Computed values

Within r²SCAN+rVV10, a substitutional hafnium impurity at the silver site (HfAg) in delafossite AgInO₂ [R-3m, #166] (1/7 substitution) (remark: doubtful: differences from other cells or methods may come from unequal k-meshes, smearings or other settings) is found to have a max. atomic spin moment ms of 0.116 μB. Within HSE12, V3CoGaSe8 [R3m] is found to have a max. atomic spin moment ms of 1.738 μB. rhombohedral InNiO₃(11-20) [R3c, #161] (film thickness 5.2 Å) was studied in r²SCAN+rVV10, where its max. atomic spin moment ms equals 0.899 μB. trigonal Rb₂PuCl₆ [P-3m1, #164] was studied in r2SCAN meta-GGA, where its max. atomic spin moment ms equals 4.325 μB. Ba2UNiO6 [Fm-3m] was studied in DFT (PBEsol), where its max. atomic spin moment ms equals 1.460 μB. Within r2SCAN meta-GGA, triclinic Sb₂VO₅ [P-1, #2] is found to have a max. atomic spin moment ms of 0.997 μB. tetragonal Ba₂PbRuO₆ [I4/m, #87] was studied in HSE06 hybrid DFT, where its max. atomic spin moment ms equals 1.955 μB. Within HLE17, a freestanding sheet of monoclinic ZnMoF₆ [C2/m, #12] (1-layer slab) is found to have a max. atomic spin moment ms of 1.795 μB. A freestanding sheet of orthorhombic FeGeOSe [Pca2₁, #29] (N = 2 layers) was studied in vdW-DF-cx (remark: not the ground state; doubtful: the cells may differ in a second way, such as a distortion that only some of them made, so their differences needn't come from the stated change), where its max. atomic spin moment ms equals 3.483 μB. Sr2LaFeO6 [Fm-3m] was studied in PBEsol+SOC (remark: not the ground state), where its max. atomic spin moment ms equals 2.412 μB and its maximum absolute site-resolved orbital moment m_orb equals 0.007 μB. Within DFT (PBEsol), a neutral missing hydrogen atom (VH) in beta-HCoO₂ (64-atom supercell) (remark: doubtful: the cell's symmetry or starting geometry may have kept it from a lower structure) is found to have a max. atomic spin moment ms of 0.097 μB. Within vdW-DF-cx, Mg2CrCo3S8 [R-3m] (remark: not the ground state) is found to have a max. atomic spin moment ms of 2.827 μB. Within r2SCAN meta-GGA, a neutral missing indium atom (VIn) (site 2 of 3) in rhombohedral ordered In₀.₃₇₅Ga₀.₆₂₅P₀.₇₅As₀.₂₅ [R3m, #160] (48-atom supercell) is found to have a max. atomic spin moment ms of 0.441 μB. A freestanding sheet of CrPd₂O₆ was studied in TASK, where its max. atomic spin moment ms equals 2.467 μB. Within DFT (PBEsol), monoclinic BaCuCrS₃ [P2₁/m, #11] is found to have a max. atomic spin moment ms of 2.720 μB. Within HSE06 hybrid DFT, the (001) surface of GdP5 [P21/m] (5.2 Å film) is found to have a max. atomic spin moment ms of 6.901 μB. Within r²SCAN+rVV10, tetragonal Mg₂VNi₉ [P4/mmm, #123] is found to have a max. atomic spin moment ms of 0.571 μB. tetragonal Cu₂MnGaSe₄ [I-42m, #121] was studied in HSE06 hybrid DFT, where its max. atomic spin moment ms equals 4.426 μB. trigonal Rb₂NaMnH₆(11-20) [P-3m1, #164] (film thickness 5.9 Å) was studied in HSE06 hybrid DFT (remark: doubtful: two programs disagree under PBEsol), where its max. atomic spin moment ms equals 1.763 μB. tetragonal Tl₂TiFCl₄ [P4/mmm, #123] was studied in r2SCAN meta-GGA, where its max. atomic spin moment ms equals 0.740 μB. trigonal ZrVAt₆ [P-31m, #162] was studied in MGGAC, where its max. atomic spin moment ms equals 2.599 μB. trigonal BaCo₂F₆ [P-31m, #162] was studied in SOGGA, where its max. atomic spin moment ms equals 2.675 μB. orthorhombic FeSO₄ [Pmn2₁, #31] was studied in DFT (PBEsol) (remark: not the ground state), where its max. atomic spin moment ms equals 3.458 μB. Measurements on FeSO4 (CrVO4 type, Cmcm) find an ordered moment of 4.1 μB (for Fe). Within DFT (PBEsol), a substitutional ruthenium impurity at the tantalum site (RuTa) in double perovskite Sr₂YTaO₆ (1/4 substitution) (remark: doubtful: two programs disagree under PBEsol) is found to have a max. atomic spin moment ms of 1.658 μB. Within DFT (PBEsol), L21 NbCo₂Ga(110) (film thickness 6.2 Å) (remark: doubtful) is found to have a max. atomic spin moment ms of 0.169 μB. Within r2SCAN meta-GGA, monoclinic Ag₂FeGeSe₄ [Pm, #6] is found to have a max. atomic spin moment ms of 3.378 μB. rhombohedral ZnCr₂GeO₆ [R3, #146] was studied in DFT (PBEsol), where its max. atomic spin moment ms equals 2.559 μB. Within vdW-DF, rhombohedral MgNi₃F₈ [R-3m, #166] is found to have a max. atomic spin moment ms of 1.685 μB. A substitutional rhenium impurity at the zirconium site (ReZr) in ferroelectric orthorhombic ZrO₂ (1/8 substitution) was studied in r2SCAN meta-GGA (remark: doubtful: differences from other cells or methods may come from unequal k-meshes, smearings or other settings), where its max. atomic spin moment ms equals 1.700 μB. rhombohedral NdOF [R-3m] was studied in DFT (PBEsol), where its max. atomic spin moment ms equals 2.885 μB. Within r²SCAN+D3(BJ), monoclinic ordered Hf₀.₅Ti₀.₅Br₂.₅I₀.₅ [Cm, #8] is found to have a max. atomic spin moment ms of 1.482 μB. Within HSE06 hybrid DFT, rhombohedral Zn₈In₈PO₁₉ [R3m, #160] is found to have a max. atomic spin moment ms of 0.310 μB.